EAM (force field) predicts that CoPt2Pd2 (I4mm) (in the unit cell of CoPt2Ni2) has a frequency of the lowest Γ-point optical mode (negative values denote imaginary frequencies) of 87.76 cm^-1.